At the DFT-PBEsol level, Zr<sub>2</sub>In (No. 12) shows a calculated band gap of 0.00 eV.
According to AM05, a Ca-on-La substitution (Ca<sub>La</sub>) in orthorhombic perovskite LaInO<sub>3</sub> (substitution level 1/8) (remark: doubtful: it includes the strain energy of another functional's geometry) has an energy of substitution of 3.67 eV.